First-principles data

Formula, Space group, System, Functional, BEEF-vdW uncertainty in the adsorption energy of OOH [eV]
cubic Rh-Bi compound RhBi3 (100), No. 204, slab: large, the study of adsorption in BEEF-vdW (on RPBE's structures), 0.41